Computed values

BEEF-vdW run on barium gold phosphide (BaAu2P4) (I4/mmm, No. 139) finished: ΔH_f = -0.32 eV per atom
DFT (PBEsol) run on ZrBaAs2O8 (C2/m, No. 12) finished: ΔH_f = -2.26 eV per atom
RPA@r2SCAN run on LiBiS2 (R-3m) finished: ΔH_f = -0.73 eV per atom
r2SCAN+rVV10 run on HfSSe (P-3m1) finished: ΔH_f = -1.71 eV per atom
MS0 run on Ca2PF (Pmmn, No. 59) finished: ΔH_f = -2.26 eV per atom
AM05 run on Sr6STeSe4 (C2/m, No. 12) (remark: doubtful: it includes the strain energy of another functional's geometry) finished: ΔH_f = -1.97 eV per atom
DFT-LDA run on CuNiCrS4 (I222) (remark: doubtful: it includes the strain energy of another functional's geometry) finished: ΔH_f = -0.52 eV per atom
DFT-LDA run on calcium tantalum nitride (Ca3TaN3) (Cmcm, No. 63) (remark: doubtful: it includes the strain energy of another functional's geometry) finished: ΔH_f = -1.35 eV per atom